Simulation summary

MgVRuRh [F-43m] by r²SCAN → average Bader volume per Mg atom 4.7 Å^3, average Bader volume per V atom 9.8 Å^3, average Bader volume per Ru atom 20.3 Å^3, average Bader volume per Rh atom 20.3 Å^3
RbLiNpBr₆ [P3̄1c] by r2SCAN+rVV10 shifted to the HSE06 gap → long-wavelength limit of the optical refractive index n∞ 1.76, ion-clamped dielectric constant 3.09, index of refraction n for 589 nm light 1.80, long-wavelength Δn 0.018, birefringence at 589 nm 0.023, Abbe number 23
TaNbIrPt [Pmmm] by r²SCAN (remark: metallic, and in good metals electrons carry most of the heat) → bulk-to-shear modulus ratio 2.20, longitudinal acoustic velocity 5.05 km s⁻¹, S-wave velocity VS 2.69 km s⁻¹, mean sound velocity vm 3.00 km s⁻¹, characteristic Debye temperature Θ 355 K, lower limit of lattice thermal conductivity 0.91 W/m-K
Pd₈AuIn₂ [C2/m] by r²SCAN → average Bader charge of Pd -0.18 e, average Bader charge of Au -0.20 e, average Bader charge of In 0.81 e
CsNaSe [P4/nmm] by r2SCAN+rVV10 → size of the Na NMR quadrupolar coupling CQ 0.967 MHz, highest NQR transition frequency for Na 0.484 MHz, principal EFG component Vzz at the Se site 0.97 ×10²¹ V/m², quadrupole asymmetry parameter for selenium 0.00
Sc2Te3 [P21/m] by r2SCAN shifted to the HSE06 gap + SOC → calculated excess of the optical onset over the energy gap 0.41 eV, lowest photon energy with direct absorption coefficient α_dir ≥ 10 μm⁻¹ 1.66 eV, absorption coefficient at 589 nm from direct transitions 19 per μm, ideal solar cell efficiency η (thickness L = 0.5 μm, direct absorption) 14.6 %
VMo₅Al₂ [P4̄m2] by r²SCAN (remark: metallic, and in good metals electrons carry most of the heat) → κe (Wiedemann–Franz, 300 K) 26 W/m-K, bulk-to-shear modulus ratio 1.81, longitudinal acoustic velocity 6.97 km s⁻¹, S-wave velocity VS 3.93 km s⁻¹, mean sound velocity vm 4.37 km s⁻¹, characteristic Debye temperature Θ 529 K, lower limit of lattice thermal conductivity 1.4 W/m-K
ZnCo₂Se₄ [Fd3̄m] by HSE → calculated minimum direct energy gap 1.80 eV, calculated SOC-corrected band gap 0.91 eV, calculated lowest direct energy gap with spin–orbit effects 1.65 eV
Am₂O₂(SO₄) [C2/c] by r²SCAN → calculated SOC-corrected band gap 0.00 eV
Cs₆Ni₅F₁₆ [Cmce] by r2SCAN+U → 5p-projected electron count per Cs site in the occupied bands 6.0, occupied Cs 5p band center relative to the valence band maximum -5.63 eV, 3d-projected electron count per Ni site in the occupied bands 8.2, occupied Ni 3d band center relative to the valence band maximum -1.75 eV, 2p-projected electron count per F site in the occupied bands 5.8, occupied F 2p band center relative to the valence band maximum -2.50 eV
Y₂Zn₁₆Ga [R3m] by r²SCAN → distance between nearest zinc atoms 2.51 Å, shortest Zn–Ga bond length 2.55 Å, shortest Y–Ga bond length 3.03 Å, shortest Y–Zn bond length 3.07 Å
GdCoOs [Imma] by r²SCAN → formation enthalpy -0.21 eV atom⁻¹
CeCu₂Sn₂ [P4/nmm] by r²SCAN → unscreened plasma frequency 3.80 eV, Fermi velocity vF (rms) 5.15 ×10⁵ m/s, resistivity–mean free path product (ρλ) 18.8 ×10⁻¹⁶ Ω m², smallest intraband plasma frequency 3.40 eV, highest plasma frequency ωp in any direction 3.99 eV, best-axis ρλ 17.4 ×10⁻¹⁶ Ω m²
Ni₃In₂Te₂ [R3̄m] by r²SCAN → interband part of Im ε(ω) at a photon energy of 3 eV 14, interband part of Im ε(ω) at a photon energy of 5 eV 11
GdHoO₂Se [P3m1] by r²SCAN → 5d-projected electron count per Gd site in the occupied bands 1.4, occupied Gd 5d band center relative to the valence band maximum -3.44 eV, 4f-projected electron count per Gd site in the occupied bands 7.1, occupied Gd 4f band center relative to the valence band maximum -3.81 eV, 5d-projected electron count per Ho site in the occupied bands 1.4, occupied Ho 5d band center relative to the valence band maximum -3.44 eV
ScZrInGa [P4mm] by r²SCAN → Sc 3d partial density of states at the Fermi level per eV per Sc atom 1.06, Zr 4d partial density of states at the Fermi level per eV per Zr atom 1.07, In 5s partial density of states at the Fermi level per eV per In atom 0.029, In 5p partial density of states at the Fermi level per eV per In atom 0.24, Ga 4s partial density of states at the Fermi level per eV per Ga atom 0.034, Ga 4p partial density of states at the Fermi level per eV per Ga atom 0.21
BaZn₂O₃ [Immm] by r²SCAN → bulk modulus B0 128 GPa
K₄BiIn₃O₈ [R3̄m] by r²SCAN → in-plane (ab) hole effective mass 1.6 mₑ, hole effective mass along c 6.4 mₑ
ZrNb₂ [P6₃/mmc] by r²SCAN → Re(ε) at 633 nm -2.6, Im(ε) at 633 nm 32
Na4EuGe2S6 [C2] by r²SCAN → density of states effective mass for electrons 1.5 mₑ, electron effective density of states (Nc) at 300 K 4.6e+19 cm⁻³, energy difference from the first conduction band to the next with the same spin 0.04 eV, ΔE from CBM to opposite-spin CBM 0.00 eV, density of states effective mass of holes 33 mₑ, valence band effective density of states Nv at 300 K 4.8e+21 cm⁻³
Li₃Cr₂O₅ [P1̄] by r2SCAN+U → magnetic moment 0.00 Bohr magnetons per atom
Ca2ScSbO6 [P21/c] by r²SCAN → stiffness matrix element C11 271 GPa, stiffness matrix element C12 118 GPa, stiffness matrix element C13 92.6 GPa, stiffness matrix element C22 297 GPa, stiffness matrix element C23 92.4 GPa, stiffness matrix element C33 297 GPa
LaFeZr₂N₄ [Cmcm] by r²SCAN → unscreened plasma frequency 1.59 eV, Fermi velocity vF (rms) 1.67 ×10⁵ m/s, resistivity–mean free path product (ρλ) 36.0 ×10⁻¹⁶ Ω m², smallest intraband plasma frequency 0.90 eV, highest plasma frequency ωp in any direction 2.01 eV, best-axis ρλ 25.2 ×10⁻¹⁶ Ω m²
BaAg₂Ga [R3̄m] by r²SCAN → principal EFG component Vzz at the Ba site -11.1 ×10²¹ V/m², quadrupole asymmetry parameter for barium 0.00, size of the Ba NMR quadrupolar coupling CQ 63.2 MHz, highest NQR transition frequency for Ba 31.6 MHz, principal EFG component Vzz at the Ag site 12.3 ×10²¹ V/m², quadrupole asymmetry parameter for silver 0.00